Simulation summary

[r²SCAN+D4] BOF in Pmc21: formation energy = -2.72 eV/atom [measured: B3O3F3 (phase not stated): formation enthalpy = -2454 kJ/mol (298.15 K, solution calorimetry)]